First-principles data

r2SCAN+rVV10 gives amorphous ITO (In:Sn = 83:17) (remark: a learned potential made the glass; this method failed its lab check; its conductivities tend to be low) a Allen-Feldman thermal conductivity (600 K) of 0.906 W/(m K). r2SCAN+rVV10 gives amorphous Zn23.2In9.6Ga7Sn3.9O56.1 (remark: a learned potential made the glass; this method failed its lab check; its conductivities tend to be low) a Allen-Feldman thermal conductivity (100 K) of 0.449 W/(m K), a Allen-Feldman thermal conductivity (150 K) of 0.583 W/(m K), a Allen-Feldman thermal conductivity (200 K) of 0.673 W/(m K), a Allen-Feldman thermal conductivity (250 K) of 0.734 W/(m K), a Allen-Feldman thermal conductivity (400 K) of 0.826 W/(m K) and a Allen-Feldman thermal conductivity (500 K) of 0.853 W/(m K). r2SCAN+rVV10 gives amorphous Nb61Zr39 oxide (remark: a learned potential made the glass; this method failed its lab check; its conductivities tend to be low) a Allen-Feldman thermal conductivity (100 K) of 0.436 W/(m K), a Allen-Feldman thermal conductivity (150 K) of 0.608 W/(m K), a Allen-Feldman thermal conductivity (200 K) of 0.730 W/(m K), a Allen-Feldman thermal conductivity (250 K) of 0.817 W/(m K), a Allen-Feldman thermal conductivity (400 K) of 0.960 W/(m K) and a Allen-Feldman thermal conductivity (500 K) of 1.01 W/(m K). r2SCAN+rVV10 gives amorphous Si26.3Al12.9O38.3N22.5 (remark: a learned potential made the glass; this method failed its lab check; its conductivities tend to be low) a Allen-Feldman thermal conductivity (100 K) of 0.479 W/(m K), a Allen-Feldman thermal conductivity (150 K) of 0.742 W/(m K), a Allen-Feldman thermal conductivity (200 K) of 0.939 W/(m K), a Allen-Feldman thermal conductivity (250 K) of 1.09 W/(m K), a Allen-Feldman thermal conductivity (400 K) of 1.35 W/(m K) and a Allen-Feldman thermal conductivity (500 K) of 1.44 W/(m K). r2SCAN+rVV10 gives amorphous SiB12.833C2N0.833 (mass density 1.938 g cm⁻³) (remark: a learned potential made the glass; this method failed its lab check; its conductivities tend to be low) a Allen-Feldman thermal conductivity (100 K) of 0.379 W/(m K), a Allen-Feldman thermal conductivity (150 K) of 0.631 W/(m K), a Allen-Feldman thermal conductivity (200 K) of 0.841 W/(m K), a Allen-Feldman thermal conductivity (250 K) of 1.00 W/(m K), a Allen-Feldman thermal conductivity (400 K) of 1.29 W/(m K) and a Allen-Feldman thermal conductivity (500 K) of 1.38 W/(m K). r2SCAN+rVV10 predicts that amorphous Ca13.1O59.5Al12.6Si12.6Mg2.2 (remark: a learned potential made the glass; this method failed its lab check; its conductivities tend to be low) has a Allen-Feldman thermal conductivity (600 K) of 1.11 W/(m K). r2SCAN+rVV10 predicts that amorphous C:H (22 at.% H, mass density 1.914 g cm⁻³) (remark: a learned potential made the glass; this method failed its lab check; its conductivities tend to be low) has a Allen-Feldman thermal conductivity (600 K) of 1.96 W/(m K). r2SCAN+rVV10 gives amorphous germanium-antimony-tellurium-sulfur (20 at.% Ge, 7 at.% Sb, 23 at.% Te and 50 at.% S) (remark: a learned potential made the glass; this method failed its lab check; its conductivities tend to be low) a Allen-Feldman thermal conductivity (600 K) of 0.158 W/(m K). r2SCAN+rVV10 gives amorphous Ga51Si29W20 oxide (remark: a learned potential made the glass; this method failed its lab check; its conductivities tend to be low) a Allen-Feldman thermal conductivity (100 K) of 0.308 W/(m K), a Allen-Feldman thermal conductivity (150 K) of 0.396 W/(m K), a Allen-Feldman thermal conductivity (200 K) of 0.451 W/(m K), a Allen-Feldman thermal conductivity (250 K) of 0.490 W/(m K), a Allen-Feldman thermal conductivity (400 K) of 0.558 W/(m K) and a Allen-Feldman thermal conductivity (500 K) of 0.582 W/(m K). r2SCAN+rVV10 predicts that amorphous Pb19Al15La15Te51 oxide (remark: a learned potential made the glass; this method failed its lab check; its conductivities tend to be low) has a Allen-Feldman thermal conductivity (600 K) of 0.507 W/(m K). r2SCAN+rVV10 gives amorphous Si27.5Al8.6Zr3.1O34N26.7 (remark: a learned potential made the glass; this method failed its lab check; its conductivities tend to be low) a Allen-Feldman thermal conductivity (100 K) of 0.462 W/(m K), a Allen-Feldman thermal conductivity (150 K) of 0.702 W/(m K), a Allen-Feldman thermal conductivity (200 K) of 0.883 W/(m K), a Allen-Feldman thermal conductivity (250 K) of 1.02 W/(m K), a Allen-Feldman thermal conductivity (400 K) of 1.26 W/(m K) and a Allen-Feldman thermal conductivity (500 K) of 1.34 W/(m K). r2SCAN+rVV10 gives amorphous Si82Ge10Ca8 oxide (remark: a learned potential made the glass; the cells have voids; this method failed its lab check; its conductivities tend to be low) a Allen-Feldman thermal conductivity (100 K) of 0.448 W/(m K), a Allen-Feldman thermal conductivity (150 K) of 0.610 W/(m K), a Allen-Feldman thermal conductivity (200 K) of 0.720 W/(m K), a Allen-Feldman thermal conductivity (250 K) of 0.798 W/(m K), a Allen-Feldman thermal conductivity (400 K) of 0.936 W/(m K) and a Allen-Feldman thermal conductivity (500 K) of 0.986 W/(m K). r2SCAN+rVV10 gives amorphous Al17.9Y9.6Si7.6Hf4.8O48.7N11.4 (remark: a learned potential made the glass; this method failed its lab check; its conductivities tend to be low) a Allen-Feldman thermal conductivity (100 K) of 0.407 W/(m K), a Allen-Feldman thermal conductivity (150 K) of 0.591 W/(m K), a Allen-Feldman thermal conductivity (200 K) of 0.727 W/(m K), a Allen-Feldman thermal conductivity (250 K) of 0.827 W/(m K), a Allen-Feldman thermal conductivity (400 K) of 0.996 W/(m K) and a Allen-Feldman thermal conductivity (500 K) of 1.05 W/(m K). r2SCAN+rVV10 gives amorphous Ta-doped Al2O3 (5 cation % Ta) (remark: a learned potential made the glass; this method failed its lab check; its conductivities tend to be low) a Allen-Feldman thermal conductivity (100 K) of 0.511 W/(m K), a Allen-Feldman thermal conductivity (150 K) of 0.829 W/(m K), a Allen-Feldman thermal conductivity (200 K) of 1.08 W/(m K), a Allen-Feldman thermal conductivity (250 K) of 1.26 W/(m K), a Allen-Feldman thermal conductivity (400 K) of 1.57 W/(m K) and a Allen-Feldman thermal conductivity (500 K) of 1.68 W/(m K). r2SCAN+rVV10 predicts that amorphous gallium-germanium-selenium (26 at.% Ga, 40 at.% Ge and 34 at.% Se) (remark: a learned potential made the glass; this method failed its lab check; its conductivities tend to be low) has a Allen-Feldman thermal conductivity (100 K) of 0.241 W/(m K), a Allen-Feldman thermal conductivity (150 K) of 0.267 W/(m K), a Allen-Feldman thermal conductivity (200 K) of 0.278 W/(m K), a Allen-Feldman thermal conductivity (250 K) of 0.284 W/(m K), a Allen-Feldman thermal conductivity (400 K) of 0.290 W/(m K) and a Allen-Feldman thermal conductivity (500 K) of 0.292 W/(m K). r2SCAN+rVV10 predicts that amorphous Si:H (43 at.% H, mass density 1.769 g cm⁻³) (remark: a learned potential made the glass; this method failed its lab check; its conductivities tend to be low) has a Allen-Feldman thermal conductivity (100 K) of 0.261 W/(m K), a Allen-Feldman thermal conductivity (150 K) of 0.327 W/(m K), a Allen-Feldman thermal conductivity (200 K) of 0.370 W/(m K), a Allen-Feldman thermal conductivity (250 K) of 0.399 W/(m K), a Allen-Feldman thermal conductivity (400 K) of 0.442 W/(m K) and a Allen-Feldman thermal conductivity (500 K) of 0.455 W/(m K). r2SCAN+rVV10 predicts that amorphous arsenic-tellurium (34 at.% As and 66 at.% Te) (remark: a learned potential made the glass; this method failed its lab check; its conductivities tend to be low) has a Allen-Feldman thermal conductivity (600 K) of 0.132 W/(m K). r2SCAN+rVV10 gives amorphous copper-arsenic-tellurium-selenium (30 at.% Cu, 10 at.% As, 54 at.% Te and 6 at.% Se) (remark: a learned potential made the glass; this method failed its lab check; its conductivities tend to be low) a Allen-Feldman thermal conductivity (600 K) of 0.198 W/(m K). r2SCAN+rVV10 gives amorphous ITO (In:Sn = 60:40) (remark: a learned potential made the glass; this method failed its lab check; its conductivities tend to be low) a Allen-Feldman thermal conductivity (100 K) of 0.447 W/(m K), a Allen-Feldman thermal conductivity (150 K) of 0.590 W/(m K), a Allen-Feldman thermal conductivity (200 K) of 0.690 W/(m K), a Allen-Feldman thermal conductivity (250 K) of 0.760 W/(m K), a Allen-Feldman thermal conductivity (400 K) of 0.867 W/(m K) and a Allen-Feldman thermal conductivity (500 K) of 0.899 W/(m K). r2SCAN+rVV10 predicts that amorphous Ba-doped SiO2 (11 cation % Ba) (remark: a learned potential made the glass; this method failed its lab check; its conductivities tend to be low) has a Allen-Feldman thermal conductivity (100 K) of 0.406 W/(m K), a Allen-Feldman thermal conductivity (150 K) of 0.559 W/(m K), a Allen-Feldman thermal conductivity (200 K) of 0.668 W/(m K), a Allen-Feldman thermal conductivity (250 K) of 0.747 W/(m K), a Allen-Feldman thermal conductivity (400 K) of 0.893 W/(m K) and a Allen-Feldman thermal conductivity (500 K) of 0.947 W/(m K). r2SCAN+rVV10 gives amorphous Si22.6Al16.3O44N17.1 (remark: a learned potential made the glass; this method failed its lab check; its conductivities tend to be low) a Allen-Feldman thermal conductivity (600 K) of 1.48 W/(m K). r2SCAN+rVV10 gives amorphous IZO (Zn:In = 69:31) (remark: a learned potential made the glass; this method failed its lab check; its conductivities tend to be low) a Allen-Feldman thermal conductivity (600 K) of 0.893 W/(m K). r2SCAN+rVV10 predicts that amorphous Sn19.2Ga10In4.1Zn3.7O63.1 (remark: a learned potential made the glass; this method failed its lab check; its conductivities tend to be low) has a Allen-Feldman thermal conductivity (100 K) of 0.441 W/(m K), a Allen-Feldman thermal conductivity (150 K) of 0.589 W/(m K), a Allen-Feldman thermal conductivity (200 K) of 0.691 W/(m K), a Allen-Feldman thermal conductivity (250 K) of 0.763 W/(m K), a Allen-Feldman thermal conductivity (400 K) of 0.877 W/(m K) and a Allen-Feldman thermal conductivity (500 K) of 0.911 W/(m K). r2SCAN+rVV10 gives amorphous Zn23.1Al15.8Ga3.2Mg3.2O54.8 (remark: a learned potential made the glass; this method failed its lab check; its conductivities tend to be low) a Allen-Feldman thermal conductivity (600 K) of 0.992 W/(m K).